DFT results

amorphous In-Ga-Zn oxide (In:Ga:Zn = 1:1:2), O atom (bonded to 1 Ga and 3 Zn at 1.87 to 2.23 Å), defect-free, quenched sample 3 | r2SCAN with semicore states (remark: such values missed their lab check; a learned potential made the glass) | nuclear quadrupole coupling constant C_Q of ¹⁷O 3.09 MHz
InGaZnO4 (amorphous), O atom (neighbours Ga at 1.91 Å (which has 4 O), Zn at 1.93 Å (4 O), Zn at 2.13 Å (4 O), In at 2.18 Å (3 O); 2.52 Å from the defect) at an O vacancy (charge 0; the missing O was bonded to 3 In and 1 Zn; nearest metals In at 1.3 Å, In at 2.1 Å, Zn at 2.2 Å, In at 2.9 Å and Ga at 3.0 Å) | HSE06 on r2SCAN geometries (remark: such values missed their lab check; a learned potential made the glass) | nuclear quadrupole coupling constant C_Q of ¹⁷O 2.18 MHz | EFG asymmetry parameter η 0.67
a-InGaZnO (In:Ga:Zn = 5:1:6), O atom (bonded to 2 In and 1 Ga at 1.86 to 2.21 Å), quenched, defect-free, sample ID 3 | HSE06 on r2SCAN geometries (remark: such values missed their lab check; a learned potential made the glass) | nuclear quadrupole coupling constant C_Q of ¹⁷O 2.97 MHz
amorphous oxide of In and Ga in the atomic ratio 1:1, O atom (bonded to 1 In and 3 Ga; 3.56 Å from the defect) at interstitial H (charge +1; as a hydroxyl; nearest metals Ga at 2.4 Å, In at 2.7 Å, Ga at 3.0 Å, Ga at 3.0 Å and In at 3.1 Å) | HSE06 on r2SCAN geometries (remark: such values missed their lab check; a learned potential made the glass) | nuclear quadrupole coupling constant C_Q of ¹⁷O -3.01 MHz